{"compound": "bare (101) surface of anatase TiO2", "system": "ordered monolayer of the carboxylic acid C13H23F3O2 (R-COOH → RCOO* + H*, R = 12,12,12-trifluorododecyl, H* on a surface anion)", "method": "rev-vdW-DF2", "remark": "not checked against measurements; a small difference, which magnifies errors", "reaction energy per added molecule (on going from 2.58 to 3.45 per nm², negative if favourable) [eV]": -2.3}
{"compound": "bare (111)-oriented silver surface", "system": "ordered monolayer of the phosphonic acid C4H11O3P (R-PO(OH)2 → RPO3* + H2, R = butyl)", "method": "rev-vdW-DF2", "remark": "not checked against measurements; a small difference, which magnifies errors", "reaction energy per added molecule (on going from 3.47 to 3.97 per nm², negative if favourable) [eV]": 1.4, "reaction energy per added molecule (on going from 3.97 to 4.63 per nm², negative if favourable) [eV]": 1.1}
{"compound": "α-quartz SiO2(0001) with a surface concentration of geminal silanols of 9.7 × 10¹⁴ cm⁻²", "system": "ordered monolayer of the silanetriol C7H10O3Si (O-H* + R-Si(OH)3 → O-Si(OH)2R* + H2O, R = benzyl)", "method": "BEEF-vdW on rev-vdW-DF2 geometries", "remark": "not checked against measurements; the silanes aren't cross-linked; a small difference, which magnifies errors; at one density or more, includes a rearrangement of the surface", "reaction energy per added molecule (on going from 3.25 to 4.87 per nm², negative if favourable) [eV]": 0.2}
{"compound": "bare (111)-oriented palladium surface", "system": "ordered monolayer of the phosphonic acid C4H11O3P (R-PO(OH)2 → RPO3H* + ½ H2, R = butyl)", "method": "BEEF-vdW on rev-vdW-DF2 geometries", "remark": "not checked against measurements; r2SCAN+rVV10's magnetism here may be an artefact; a small difference, which magnifies errors", "reaction energy per added molecule (on going from 3.81 to 4.36 per nm², negative if favourable) [eV]": -0.3, "reaction energy per added molecule (on going from 4.36 to 5.09 per nm², negative if favourable) [eV]": 1.2}
{"compound": "bare (110)-oriented tantalum surface", "system": "ordered monolayer of the phosphonic acid C11H25O3P (R-PO(OH)2 → RPO3H* + ½ H2, R = undecyl)", "method": "rev-vdW-DF2", "remark": "not checked against measurements; a small difference, which magnifies errors", "reaction energy per added molecule (on going from 3.72 to 4.35 per nm², negative if favourable) [eV]": -3.5, "reaction energy per added molecule (on going from 4.35 to 5.21 per nm², negative if favourable) [eV]": -3.5}
{"compound": "bare RuAl(110)", "system": "ordered monolayer of the phosphonic acid C10H6F17O3P (R-PO(OH)2 → RPO3H* + ½ H2, R = 1H,1H,2H,2H-perfluorodecyl)", "method": "BEEF-vdW on rev-vdW-DF2 geometries", "remark": "not checked against measurements; r2SCAN+rVV10's magnetism here may be an artefact; a small difference, which magnifies errors", "reaction energy per added molecule (on going from 2.28 to 2.66 per nm², negative if favourable) [eV]": -2.8, "reaction energy per added molecule (on going from 2.66 to 3.19 per nm², negative if favourable) [eV]": -3.0}
{"compound": "bare CoSi2(111), ending in a Si-Co-Si trilayer", "system": "ordered monolayer of the carboxylic acid C5H10O2 (R-COOH → RCOO* + ½ H2, R = butyl)", "method": "rev-vdW-DF2", "remark": "not checked against measurements; a small difference, which magnifies errors; at one density or more, includes a rearrangement of the surface", "reaction energy per added molecule (on going from 4.10 to 5.47 per nm², negative if favourable) [eV]": 0.6}
{"compound": "bare (111)-oriented platinum surface", "system": "ordered monolayer of the thiol C7H8S (R-SH → RS* + ½ H2, R = benzyl)", "method": "optB88-vdW on rev-vdW-DF2 geometries", "remark": "not checked against measurements; a small difference, which magnifies errors", "reaction energy per added molecule (on going from 3.75 to 4.28 per nm², negative if favourable) [eV]": -1.5, "reaction energy per added molecule (on going from 4.28 to 5.00 per nm², negative if favourable) [eV]": -1.7}